First-principles data

When Ga2NiRh3 (No. 164) is calculated with DFT (PBEsol), the electronic density of states near the Fermi level (within about 0.2 eV) is 0.933 states/eV per atom, the modulus of rigidity (Hill average) is 71.92 GPa, the Hill-averaged Young's modulus is 194.7 GPa, the single-crystal elastic constant C11 is 358.7 GPa, the single-crystal elastic constant C12 is 179.3 GPa and the single-crystal elastic constant C13 is 139.3 GPa.